formula  space group  system  method  remark  result
Cu₃Si  Pmmn, #59  -  DFT-PBEsol  -  average DOS within approximately ±0.4 eV of the Fermi level 0.261 states/eV per atom
In₂RhLa  Cmcm, #63  -  DFT-PBEsol  -  average DOS within approximately ±0.4 eV of the Fermi level 0.494 states/eV per atom
Pt₂Pd₂SiGe  P3m1, #156  2 + 2 superlattice  DFT-r2SCAN  -  E_form -0.59 eV atom⁻¹
NbTaCSe₂  -  nanosheet, two layers, turned 180°, Se over Nb  rev-vdW-DF2  -  average DOS within approximately ±0.2 eV of the Fermi level 0.224 states/eV per atom; binding energy per unit area between the two layers 0.392 J/m^2
Ti₃Sb  Cmcm, #63  -  OFR2  doubtful: it includes the strain energy of another functional's geometry  E_form -0.38 eV atom⁻¹
Ir₂TiHf  Pmma, #51  2 + 2 superlattice  SevenNet-l3i5 (machine-learned potential)  -  incompressibility 220 GPa
HfZrFeNi  Amm2  -  DFT-PBEsol  -  V/N 15.7 Å3/atom
MoTe2F  R-3m  -  PBEsol+DMFT  -  computed bandgap 0.00 eV
Zn₂SiGeP₄  Pm, #6  1 + 1 superlattice  DFT-PBEsol  -  V/N 19.4 Å3/atom
AlTiW₂Ta₄  P4/mmm, #123  2 + 2 superlattice  PET-OMat-S (machine-learned potential)  -  E_form -0.06 eV atom⁻¹
ZrTiTe4  P2/m  -  r²SCAN-L  doubtful: it includes the strain energy of another functional's geometry  E_form -0.89 eV atom⁻¹
NiO₂  -  nanosheet, two layers, parallel, O over a deeper O  r²SCAN+D3(BJ)  -  electron affinity 7.03 eV
Zr₆CN₂  P3̄1m, #162  -  DFT-PBEsol  -  E_form -1.10 eV atom⁻¹
MoVGe₄  Cmmm, #65  1 + 1 superlattice  r²SCAN+SOC  -  average DOS within approximately ±0.4 eV of the Fermi level 0.367 states/eV per atom
InCuAu₄  Cmmm, #65  -  DFT-HSE06  -  V/N 17.3 Å3/atom
Mn2Fe4SiGe  P4/mmm  2 + 2 superlattice  DFT-PBEsol  -  V/N 11.2 Å3/atom